amorphous HfO2 with 6.7 OH per nm², reaction C6H6N* + H2O → aniline + OH* at a full inhibitor layer of aniline (bound by aniline + OH* → C6H6N* + H2O; 4.2 per nm²), 1.19 nm² cell, gas at 10 Pa
functional: transition-state theory on rev-vdW-DF2//r2SCAN+rVV10
remark: r2SCAN+rVV10 missed its lab check on layers' densities and losses; a higher saddle may lie on the way; one patch of a glass that a learned potential made; the loss may only thin the layer
base-10 logarithm of the per-site net rate in s⁻¹ at 150 °C, assuming no competing reactions: 2.8
base-10 logarithm of the per-site net rate in s⁻¹ at 250 °C, assuming no competing reactions: 2.4
base-10 logarithm of the per-site net rate in s⁻¹ at 350 °C, assuming no competing reactions: 2.1
base-10 logarithm of the per-site net rate in s⁻¹ at 450 °C, assuming no competing reactions: 2.0

clean TiN(100), reaction Y(MeCp)3 → C18H20Y* + H* (by C-H scission, on the surface's metal atoms; Y(MeCp)3 = tris(methylcyclopentadienyl)yttrium) at a full inhibitor layer of aniline (bound by aniline → C6H6N* + ½ H2; 4.5 per nm²), 1.78 nm² periodic slab, gas held at 10 Pa
functional: transition-state theory on rev-vdW-DF2//r2SCAN+rVV10
remark: not checked against measurements; a higher saddle may lie on the way; a product has no bond to the surface, and might desorb; from a constrained structure, not a true saddle; other bonds change too; with estimated vibrations
log10 of the rate constant of the reverse reaction in s⁻¹ at 250 °C: -2.3

bare Ru(0001), reaction Ru(tmm)(CO)3 → C7H5O3Ru* + H* (by C-H scission; Ru(tmm)(CO)3 = tricarbonyl(trimethylenemethane)ruthenium) at a full inhibitor layer of 1,3-diisopropylimidazol-2-ylidene (bound by IiPr → C9H15N2* + ½ H2; 1.9 per nm²), 1.57 nm² cell
functional: rev-vdW-DF2//r2SCAN+rVV10
remark: not checked against measurements; the inhibitors move aside, over an unknown barrier
apparent barrier (transition state vs. separated reactants): 0.66 eV
ETS − EIS, with the adsorbed state as initial state (IS): 1.04 eV
ΔETS = ETS(with inhibitor) − ETS(without inhibitor), best site on each surface: 3.70 eV
energy change of reaction from isolated reactants to adsorbed products: 0.02 eV

OH-terminated amorphous SiO₂ (4.1 OH nm⁻²), (1,3-cyclohexadiene)(methylcyclopentadienyl)iridium adsorbed on a full inhibitor layer of (dimethylamino)trimethylsilane (bound by SiMe3(NMe2) + H* → SiC3H9* + C2H7N; 2.8 per nm²), in-plane cell area 1.45 nm²
functional: transition-state theory on ωB97M-V//r2SCAN+rVV10
remark: not checked against measurements; one patch of a glass that a learned potential made; the slab has a lower form; with estimated vibrations
common logarithm of k_des in s⁻¹ for the molecularly adsorbed species leaving intact at 150 °C: 10.5
common logarithm of k_des in s⁻¹ for the molecularly adsorbed species leaving intact at 250 °C: 12.0
common logarithm of k_des in s⁻¹ for the molecularly adsorbed species leaving intact at 350 °C: 13.0